Computed values

crystal & symmetry & theory & crystal density [g/cc] & energy relative to competing phases [meV/atom] & energy of cohesion [eV atom⁻¹] & N(E_F) [per eV per atom] \\
\hline
3R-AgNiO2 & R-3m & r2SCAN meta-GGA & 7.29 & -43 & 4.11 & 0.41 \\